dilithium sulfate (Li$_{2}$SO$_{4}$) [Fddd] | r2SCAN | density: 2.60 g/cc | cohesive energy (E$_{coh}$): 4.50 eV/atom [experimental value: Li2SO4 (P21/c): density 2.2 g/cm³]